The etch step PF3(g) → F (on 1 Ti) + PF2 (on 1 O and 1 Ti) (PF3 breaking its P-F bond) on pristine anatase TiO2(001) (simulation cell with a 1.28 nm² cross-section parallel to the surface) was studied in r2SCAN+rVV10 (remark: other bonds change too; the saddle covers only a later part of the step; the surface is metastable, as it has a lower form), where its net Bader charge on the reacting Ti atom at the saddle point equals 2.38 e, its net Bader charge on the reacting O atom at the saddle point equals -1.48 e, its net Bader charge on the reacting P atom at the saddle point equals 2.33 e and its net Bader charge on the reacting F atom at the saddle point equals -0.72 e.